First-principles data

SevenNet-0 (machine-learned potential) gives F<sub>O</sub> in SrCu<sub>7</sub>O<sub>12</sub> (Im-3, no. 204) (1 out of 24) an energy of substitution of -1.88 eV. PET-OMat-S (machine-learned potential) gives Pd<sub>Ru</sub> in SrRu<sub>2</sub>P<sub>2</sub> (I4/mmm, no. 139) (1 out of 10) an energy of substitution of 0.25 eV. r2SCAN+D4 predicts that B<sub>C</sub> in BaCF (C2/m, no. 12) (1 out of 8) has an energy of substitution of 2.38 eV. GGA-PBEsol predicts that Co<sub>Ru</sub> in Mg<sub>3</sub>Ru<sub>2</sub>Ga<sub>3</sub> (P-62m, no. 189) (1 out of 6) has an energy of substitution of 0.35 eV. r2SCAN+SOC gives Zr<sub>Sc</sub> in scandium digermanide (C2/c, no. 15) (1 out of 10) (remark: doubtful: it includes the strain energy of another functional's geometry) an energy of substitution of -0.24 eV. r²SCAN gives Sb substituting for Te in a sheet of WSTe (1 in 12) an energy of substitution of 1.39 eV. r²SCAN gives Pd substituting for Ru in RuIrCo (I4mm) (1 in 9) an energy of substitution of 0.25 eV. SevenNet-l3i5 (machine-learned potential) predicts that Se<sub>Sb</sub> in SrCa<sub>8</sub>Sb<sub>6</sub> (R-3, no. 148) (1 out of 12) has an energy of substitution of -1.48 eV.